Calculations on an As-for-Al substitution (As<sub>Al</sub>) in orthorhombic magnesium aluminate (MgAl<sub>2</sub>O<sub>4</sub>) in Cmcm (on 1 of 20 sublattice sites) with HISS yield a calculated largest eigenvalue gap in the neighborhood of the Fermi level of 6.142 eV and a calculated energy of the lowest unoccupied state relative to the highest occupied state of 6.142 eV. With PBEsol, we obtain for cubic Cm<sub>3</sub>CdO<sub>4</sub> in Pm-3m (remark: not the ground state) a polycrystalline longitudinal sound velocity of 3.895 km s⁻¹, a transverse elastic wave velocity in the polycrystal of 1.927 km s⁻¹ and a Debye temperature Θ<sub>D</sub> from the average sound velocity of 262.0 K. With PBEsol, we obtain for a Lu-for-Pd substitution (Lu<sub>Pd</sub>) in cubic palladium diselenide (PdSe<sub>2</sub>) in Pa-3 (on 1 of 8 sublattice sites) a substitution energy E<sub>sub</sub> of -2.1 eV. With PBEsol, we obtain for the tetragonal Ca-Ru-Sn compound CaRuSn(100) surface in P4/nmm (slab thickness = 6.8 Å) an electronic DOS in a window of about ±0.2 eV centered on the Fermi energy of 0.710 states/eV per atom. Calculations on hexagonal YPtAs (yttrium platinum arsenide) in P6<sub>3</sub>/mmc with HSE12s yield an electronic DOS in a window of about ±0.4 eV centered on the Fermi energy of 0.206 states/eV per atom. With r2SCAN, we obtain for the monoclinic Y<sub>6</sub>CSe<sub>3</sub>S<sub>2</sub>(010) surface in C2/m (slab thickness = 5.8 Å) an avg. NN distance r<sub>NN</sub> of 2.632 angstrom, a film thickness t from the outermost nuclear positions of 4.247 angstrom and a separation of the closest pair of atoms of 2.449 angstrom. Calculations on a W-for-Sc substitution (W<sub>Sc</sub>) in tetragonal ScZrN<sub>2</sub> (scandium zirconium nitride) in P4/mmm (25% W substitution) with HSE12s yield an electronic DOS in a window of about ±0.4 eV centered on the Fermi energy of 0.227 states/eV per atom. Calculations on a Pd-for-Ir substitution (Pd<sub>Ir</sub>) in cubic Mg-Ir-Cu-Al compound MgIrCuAl in F-43m (on 1 of 8 sublattice sites) with SevenNet-l3i5 (machine-learned potential) yield a substitution energy E<sub>sub</sub> of -0.2 eV.